{"compound": "Zr-Ir-Ga compound Zr4IrGa", "space_group": "I422, no. 97", "system": "neutral point defect V_Zr, 24-atom cell, from the pure elements", "method": "HSE06", "remark": "doubtful: it includes the strain energy of another functional's geometry", "formation energy [eV]": 3.2}
{"compound": "BiAs3Se3O4", "space_group": "Amm2, no. 38", "method": "GGA-PBEsol", "E_f [eV per atom]": -0.6}